TaSc₂LiO₆ in R3, no. 146 by r2SCAN+D3(BJ) (remark: doubtful) → electron effective mass m* 3.20 mₑ
Cu2CdIn2Se3S2 in Cm by HISS → electron effective mass m* 0.14 mₑ
Sr₃Li₃P₂Sb in P6̄2m, no. 189 by vdW-DF2 → electron effective mass m* 0.30 mₑ
strontium arsenide (Sr₃As₂) in P3̄m1, no. 164 by r²SCAN (remark: doubtful: it relaxed to a cell whose proportions differ from the given one's by over 8%) → electron effective mass m* 0.60 mₑ
HgZn₂CdSTe₃ in Amm2, no. 38 by HISS → electron effective mass m* 0.15 mₑ
AlSc₇N₈ in I4/mmm, no. 139 by TASK → electron effective mass m* 0.28 mₑ
LuZrSbO6 in P312 by vdW-DF2 → electron effective mass m* 0.45 mₑ
InYSe₃ in P3m1, no. 156 by rev-vdW-DF2 → electron effective mass m* 0.18 mₑ
Ga2AsPS6Se2 in P1 by LDA → electron effective mass m* 0.90 mₑ
ZnCd₂MgTe₄ in Pmm2, no. 25 by PBEsol → electron effective mass m* 0.09 mₑ
AlInMgO₄ in R3m, no. 160 by PBEsol → electron effective mass m* 0.30 mₑ
K2N3I in P4/mbm by PBEsol → electron effective mass m* 0.64 mₑ
ScAgS2 in P-421m by r2SCAN+rVV10 (remark: doubtful) → electron effective mass m* 1.87 mₑ
PbSnK₄Se₂Te₂ in Pm, no. 6 by r²SCAN → electron effective mass m* 0.38 mₑ
LiTeO₃F in C2/m, no. 12 by r2SCAN+D3(BJ) → electron effective mass m* 0.66 mₑ
KAgSnCl6 in P312 by PBEsol+SOC → electron effective mass m* 0.86 mₑ
Cd4SeSPo2 in I-4 by r²SCAN → electron effective mass m* 0.04 mₑ
CaAuCsTe₂ in Cmme, no. 67 by optB88-vdW → electron effective mass m* 0.63 mₑ
BaCaAg2As2 in P-3m1 by HSE06 → electron effective mass m* 0.05 mₑ
Ge5SSe2Te2 in Cm by HSE12s → electron effective mass m* 0.25 mₑ
CdCaH₂O₂F₂ in Pm, no. 6 by PBEsol → electron effective mass m* 0.48 mₑ
Pb3PtS7Te in R3m by r2SCAN+rVV10 → electron effective mass m* 0.59 mₑ
In₂YLaS₆ in Pmn2₁, no. 31 by LDA (remark: doubtful) → electron effective mass m* 0.64 mₑ
CaHP in Pnma by r2SCAN+D4 (remark: doubtful) → electron effective mass m* 0.49 mₑ
LuInV2O8 in I-4m2 by AM05 → electron effective mass m* 1.84 mₑ
GaCd₂NaSe₃S in Cm, no. 8 by r²SCAN → electron effective mass m* 0.16 mₑ
CsGeO₆I in P312, no. 149 by PBEsol → electron effective mass m* 0.61 mₑ
K2SrSiO4 in I-42m by PBEsol → electron effective mass m* 0.47 mₑ
AuPS₂ in Pm, no. 6 by r2SCAN+D3(BJ) → electron effective mass m* 0.35 mₑ
Bi₂Sn₂TeS₄ in Cm, no. 8 by r²SCAN → electron effective mass m* 0.28 mₑ
Cs₂H₂S in C2/c, no. 15 by mTASK → electron effective mass m* 0.92 mₑ
barium indate (Ba₂In₂O₅) in C2/m, no. 12 by r²SCAN → electron effective mass m* 0.33 mₑ